Computed values

triclinic Ba1 S1 Se1 Sr2 Te1 (space group P1, No. 1) (2/2 SL) was studied in DFT-r2SCAN, where its formation enthalpy equals -2.26 eV per atom.
Mg4RhAu2Ag (space group R-3m) was studied in DFT-PBEsol, where its formation enthalpy equals -0.48 eV per atom.
Ti4InPb (space group Amm2) (1 + 1 superlattice) was studied in TM (remark: doubtful: it includes the strain energy of another functional's geometry), where its formation enthalpy equals -0.15 eV per atom.
Within MACE-MPA-0 (machine-learned potential), Mg4NiPdAl2 (space group P-6m2) (1 + 1 superlattice) is found to have a formation enthalpy of -0.35 eV per atom.
Ti2Co2SiGe (space group Pmc21) (4 + 4 superlattice) was studied in DFT-r2SCAN, where its formation enthalpy equals -0.67 eV per atom.
Cu2TlInSe4 (space group I-4) (1 + 1 superlattice) was studied in DFT-r2SCAN, where its formation enthalpy equals -0.43 eV per atom.
Within DFT-PBEsol, InAl2NAs2 (space group P3m1) is found to have a formation enthalpy of -0.31 eV per atom.
Within SevenNet-0 (machine-learned potential), cubic Au1 Zn2 (space group Fm-3m, No. 225) is found to have a formation enthalpy of -0.18 eV per atom.
rhombohedral Au1 Ba4 Cu1 Pt2 (space group R3m, No. 160) (2/2 SL) was studied in PET-OMat-S (machine-learned potential), where its formation enthalpy equals -0.53 eV per atom.
Within DFT (LDA), tetragonal Cd1 Cr1 Hf2 (space group P4/mmm, No. 123) (remark: doubtful: it includes the strain energy of another functional's geometry) is found to have a formation enthalpy of 0.02 eV per atom.
Within r2SCAN+SOC, PbSi5 (space group P21/m) (remark: doubtful: it includes the strain energy of another functional's geometry) is found to have a formation enthalpy of 0.23 eV per atom.
Within optPBE-vdW, rhombohedral Cd3 Co1 Mg2 (space group R-3m, No. 166) (remark: doubtful: it includes the strain energy of another functional's geometry) is found to have a formation enthalpy of 0.11 eV per atom.
monoclinic Co2 Fe3 Mo2 Ni3 (space group Pm, No. 6) (1/1 SL) was studied in DFT-PBEsol, where its formation enthalpy equals 0.00 eV per atom.
Within DFT-r2SCAN, rhombohedral In2 S1 (space group R-3m, No. 166) is found to have a formation enthalpy of -0.39 eV per atom.
Within r2SCAN+rVV10, monoclinic Pb3 S2 Sn1 Te2 (space group Cm, No. 8) (remark: doubtful: it includes the strain energy of another functional's geometry) is found to have a formation enthalpy of -0.53 eV per atom.
Within AM05, orthorhombic Cr2 Nb5 V5 (space group Pmmm, No. 47) (1/1 SL) (remark: doubtful: it includes the strain energy of another functional's geometry) is found to have a formation enthalpy of 0.09 eV per atom.
Hf2Ta2WRu (space group P4/mmm) (1 + 1 superlattice) was studied in MACE-MPA-0 (machine-learned potential), where its formation enthalpy equals -0.23 eV per atom.
Hf2Zr2C2SeS (space group P-6m2) (3 + 3 superlattice) was studied in N12, where its formation enthalpy equals -1.30 eV per atom.
Within DFT-HSE06, cubic Mn2 Si1 V1 (space group F-43m, No. 216) (remark: doubtful: it includes the strain energy of another functional's geometry) is found to have a formation enthalpy of -0.02 eV per atom.
Within PET-OMat-S (machine-learned potential), B2 CoFe is found to have a formation enthalpy of -0.06 eV per atom.
monoclinic Bi2 Ga2 S1 Se1 (space group Cm, No. 8) (1/1 SL) was studied in r2SCAN+D3(BJ), where its formation enthalpy equals -0.41 eV per atom.
Within BEEF-vdW, trigonal Al1 C2 In1 V4 (space group P-3m1, No. 164) (2/2 SL) is found to have a formation enthalpy of -0.43 eV per atom.
Within DFT-r2SCAN, cubic ordered BaMg0.75Cd0.25 (space group Im-3m, No. 229) is found to have a formation enthalpy of -0.12 eV per atom.
monoclinic Cr1 Ir1 Ni1 (space group P21/m, No. 11) was studied in DFT-r2SCAN, where its formation enthalpy equals -0.03 eV per atom.
orthorhombic ordered Ti3Ta0.5Nb0.5 (space group Pmm2, No. 25) (1/1 SL) was studied in LAK (remark: doubtful: it includes the strain energy of another functional's geometry), where its formation enthalpy equals 0.08 eV per atom.
cubic Cu3 Hf1 (space group Pm-3m, No. 221) was studied in DFT-PBEsol, where its formation enthalpy equals 0.11 eV per atom.
Experiment gives W2B (I4/mcm) a formation enthalpy of -65.3 kJ/mol (tetragonal C16 CuAl2-type, 298 K). Within RPA@r2SCAN, W2B (space group I4/mcm) is found to have a formation enthalpy of -0.27 eV per atom.
Within PET-OMat-S (machine-learned potential), Mn2FePb3 (space group Cmmm) is found to have a formation enthalpy of 0.31 eV per atom.
Within DFT-PBEsol, monoclinic Al1 In1 K2 Sb2 (space group Cm, No. 8) (1/1 SL) is found to have a formation enthalpy of -0.32 eV per atom.
As measured, O1 Rb1 (Immm) has a formation enthalpy of -1.22 eV/atom (298 K). Within mBEEF, orthorhombic O1 Rb1 (space group Cmce, No. 64) is found to have a formation enthalpy of -1.21 eV per atom.
Within DFT-PBEsol, hexagonal As1 Ga1 H1 Rb1 (space group P63mc, No. 186) is found to have a formation enthalpy of -0.36 eV per atom.
Within DFT-r2SCAN, AlGaSSe2 (space group Pmm2) (2 + 2 superlattice) is found to have a formation enthalpy of -0.88 eV per atom.